Calculated properties

Cu(111) (clean surface), RuO4 adsorbed on a full inhibitor layer of butyltrihydroxysilane (bound by Si(nBu)(OH)3 → SiC4H11O3* + ½ H2; 5.4 per nm²), less one molecule per cell,, in-plane cell area 1.48 nm² / r2SCAN+rVV10 (remark: it binds more strongly between the inhibitors; the reference layer relaxed to a lower form) / shortest distance from the molecule's Ru to an inhibitor's H 3.10 Å / height of the precursor's Ru above the undisturbed layer's top heavy atom 0.5 Å / net Bader charge of the adsorbed molecule -0.40 e
W(110) (clean surface), reaction [C5H14NSi]* + AlEt3 → Et* + [C5H14NSi]AlEt2* (AlEt3 = triethylaluminium) at a full inhibitor layer of (dimethylamino)trimethylsilane (bound by SiMe3(NMe2) → SiC5H14N* + ½ H2; 2.0 per nm²), surface cell area 1.48 nm², p = 10 Pa / transition-state theory on optB88-vdW//r2SCAN+rVV10 (remark: not checked against measurements; the product can fall back, so it assumes a further step that takes 1 s; with estimated vibrations) / log10 of the net rate per site in s⁻¹, ignoring competing reactions (150 °C) -17.7